Computed values

1. Ga₄AlN₂P₃ (R3m, No. 160), (112̄0) surface plane, 7.2 Å thick film: HSE06 theoretical lowest direct band-gap energy E_dir 1.958 eV